First-principles data

According to r²SCAN, ReCaO$_{3}$ [R$\bar{3}$c] has a mean atomic volume of 11.8 Å³ per atom.

At the r²SCAN level, HfGa$_{2}$O$_{3}$ [C2/m] shows a mean atomic volume of 18.0 Å³ per atom.